Computed values

Calculations on Fe2PtAl3 [P4/mmm] with MACE-MPA-0 (machine-learned potential) yield a volume per atom of 13 Å3/atom.

With PET-OMat-S (machine-learned potential), we obtain for La4PtNiPd2 [Pmm2] a volume per atom of 25 Å3/atom.

With SevenNet-l3i5 (machine-learned potential), we obtain for Mn3Ga2Al2 [C2/m] a volume per atom of 14 Å3/atom.

With GGA-PBEsol, we obtain for HfZrTa4Mo2C6 [Pm] a volume per atom of 12 Å3/atom.